1. Si₄₆N₃₂C₂₆H₂₈ model of a-SiCN:H at 21 at% H, reaction Si-H + HCl → Si-Cl + H2 of one molecule with one Si-H bond, single site chosen for low TS energy, bond length: 1.49 Å, attacked Si coordination: 1 H + 3 C, leaving H coordination: 1 Si: PBE0-D3(BJ) on r2SCAN+rVV10 geometries (remark: not checked against measurements; the glass is a bond-switching model; this glass's gap and easiest reactions may be those of defects) energy of the unreacted molecule adjacent to the bond vs. the isolated molecule and guest-free glass -0.31 eV